DFT results

According to PBE+D3(BJ), a two-dimensional crystal of W$_{2}$Mo$_{2}$STe$_{7}$ (+0.75% in-plane biaxial strain) has a mean nearest-neighbor separation of 2.663 angstrom, a vertical distance between the top and bottom atoms of 10.61 angstrom, a minimum first-shell distance around S of 2.393 angstrom and a longest S bond length in the first coordination shell of 2.405 angstrom.
At the GGA-PBE level, a two-dimensional crystal of SnZrSe$_{2}$Te$_{2}$ (+1.2% in-plane biaxial strain) shows a mean nearest-neighbor separation of 2.799 angstrom, a vertical distance between the top and bottom atoms of 3.713 angstrom, a minimum first-shell distance around Te of 2.924 angstrom and a longest Te bond length in the first coordination shell of 3.039 angstrom.